Calculated properties

Crystal	Case	Method	Remark	Impurity segregation energy with respect to a substitutional lattice site in bulk RhAl (negative if bound) [eV]
silicon substituted for aluminum at the coincidence interface of RhAl(110) and oxygen-terminated alpha-quartz SiO2(0001)	on the highest-compression Al site, 1 solute per 1.25 nm², 10:6 surface-cell ratio, 0° in-plane rotation, SiO2 under 0.9% and -1.1% strain	r²SCAN	not checked against measurements; an idealized interface, with no sites tried inside the SiO2; the partner has distorted; the solute relaxes over 1 Å off that site	-0.18
substitutional Mn on the Rh site at the Σ3 (111)[1-10] symmetric tilt grain boundary of CsCl-type RhAl	most open Rh substitutional site, solute coverage 1/0.61 nm⁻²	r²SCAN	not checked against measurements	-0.40